Simulation summary

At the SevenNet-l3i5 (machine-learned potential) level, the S_O defect (site 3 of 6) in CuI2O6 (P21, No. 4) (site fraction 1/24) shows a substitution energy E_sub of 1.76 eV.
At the r2SCAN level, the In_Zn defect in Sr2ZnNSb (P21/m, No. 11) (site fraction 1/8) shows a substitution energy E_sub of 1.30 eV.
At the PBEsol level, the Zn_Ga defect (site 3 of 6) in Ga6PAs5 (Pm, No. 6) (site fraction 1/12) (remark: doubtful) shows a substitution energy E_sub of 0.66 eV.
According to OFR2, Nb substituting for Pt (site 3 of 3) in Pt3Al (P4/mbm) (1 in 24) (remark: doubtful: it includes the strain energy of another functional's geometry) has a substitution energy E_sub of -0.81 eV.
According to PBEsol, the Pb_In defect in Mg3In (P63/mmc, No. 194) (site fraction 1/12) (remark: doubtful) has a substitution energy E_sub of 0.10 eV.
According to SCAN, Mo substituting for Hf in HfS3 (P21/m) (1 in 8) (remark: doubtful: it includes the strain energy of another functional's geometry) has a substitution energy E_sub of 3.88 eV.
According to PBEsol, the B_Ge defect (site 9 of 12) in SnGe12Si3 (Pm, No. 6) (site fraction 1/24) has a substitution energy E_sub of 0.83 eV.
At the r2SCAN level, the Al_B defect in LaCoBN (P4/nmm, No. 129) (site fraction 1/8) shows a substitution energy E_sub of 1.11 eV.
At the HSE06 level, the Cu_Au defect in HfZr2PtAu2Al3 (Amm2, No. 38) (site fraction 1/8) shows a substitution energy E_sub of 0.91 eV.
At the HSE06 level, the Cs_K defect in K2CdO2 (Pbcn, No. 60) (site fraction 1/16) shows a substitution energy E_sub of 0.35 eV.
According to PBEsol, Al substituting for Pd (site 2 of 2) in D022 NbPd3 (I4/mmm) (1 in 27) has a substitution energy E_sub of -0.19 eV.
At the vdW-DF level, the Se_S defect (site 4 of 5) in Ga8Te3S5 (P1, No. 1) (site fraction 1/10) (remark: doubtful: it includes the strain energy of another functional's geometry) shows a substitution energy E_sub of 0.28 eV.
At the BEEF-vdW level, the Ge_Al defect in MoCuAl4 (I4/mmm, No. 139) (site fraction 1/16) (remark: doubtful: it includes the strain energy of another functional's geometry) shows a substitution energy E_sub of 0.44 eV.
According to SevenNet-0 (machine-learned potential), the Se_S defect in Ag2HgGeS4 (I-42m, No. 121) (site fraction 1/16) has a substitution energy E_sub of 0.03 eV.
At the r2SCAN level, the S_Se defect (site 4 of 6) in Cu3GaAl2Se6 (C2, No. 5) (site fraction 1/12) shows a substitution energy E_sub of -0.35 eV.
At the r2SCAN level, the Ag_Al defect (11-fold site) in Cu2Al3 (P-3m1, No. 164) (site fraction 1/18) (remark: doubtful) shows a substitution energy E_sub of -0.06 eV.
According to PBEsol, the Ge_P defect (next to 1 Ga and 3 In) in InGa2P3 (Pmn21, No. 31) (site fraction 1/12) has a substitution energy E_sub of 1.37 eV.
At the r2SCAN level, the Si_Ge defect (site 2 of 3) in Sn3Ge5 (Fmm2, No. 42) (site fraction 1/20) shows a substitution energy E_sub of 0.19 eV.
At the SevenNet-l3i5 (machine-learned potential) level, the Pd_Pt defect in Zr4PtGa3 (Pmm2, No. 25) (site fraction 1/4) shows a substitution energy E_sub of 0.83 eV.
At the SCAN+rVV10 level, the In_B defect in c-boron nitride (site fraction 1/27) shows a substitution energy E_sub of 10.51 eV.
According to PBEsol, the Cd_Al defect in AlB2As3 (I-4m2, No. 119) (site fraction 1/9) has a substitution energy E_sub of 1.05 eV.
At the PBEsol level, the Sn_In defect in Ag2InSe2S (Cc, No. 9) (site fraction 1/6) shows a substitution energy E_sub of -0.01 eV.
At the SevenNet-0 (machine-learned potential) level, Si substituting for Ga (site 2 of 3) in InGaN2 (Pm) (1 in 6) shows a substitution energy E_sub of -1.37 eV.
At the PBEsol level, the S_N defect (site 2 of 4) in Hf3Zr5N8 (P-1, No. 2) (site fraction 1/16) shows a substitution energy E_sub of 2.47 eV.
According to vdW-DF2, the Na_Bi defect in trirutile MgBi2O6 (site fraction 1/8) (remark: doubtful: it includes the strain energy of another functional's geometry) has a substitution energy E_sub of 4.18 eV.
According to optB86b-vdW, the Ge_P defect (next to 1 Al and 3 Ga) in Ga2Al3N3P2 (R3m, No. 160) (site fraction 1/8) (remark: doubtful: it includes the strain energy of another functional's geometry) has a substitution energy E_sub of 1.45 eV.
At the r2SCAN+D3(BJ)-ATM level, the Hf_In defect (site 2 of 3) in ZnIn3AsSe4 (P1, No. 1) (site fraction 1/12) (remark: doubtful: it includes the strain energy of another functional's geometry) shows a substitution energy E_sub of -0.05 eV.
At the r2SCAN+rVV10 level, the Cl_Se defect (site 2 of 2) in Pt3Se4 (R-3m, No. 166) (site fraction 1/16) shows a substitution energy E_sub of 0.01 eV.
At the PET-OMat-S+D3(BJ) (machine-learned potential) level, S substituting for N (site 2 of 2) in orthorhombic BeSiN2 (Pna21) (1 in 32) shows a substitution energy E_sub of 2.70 eV.
According to BEEF-vdW, Co substituting for Rh in VRh (P4/mmm) (1 in 16) (remark: doubtful: it includes the strain energy of another functional's geometry) has a substitution energy E_sub of 0.56 eV.
According to PBEsol, the Ge_P defect in KPO2F2 (potassium difluorophosphate) (Pnma, No. 62) (site fraction 1/4) (remark: doubtful: two programs disagree under PBEsol) has a substitution energy E_sub of 4.95 eV.
According to r2SCAN, As substituting for Sn (site 2 of 2) in Ca9Sn3O2 (P-3m1) (1 in 6) has a substitution energy E_sub of 0.04 eV.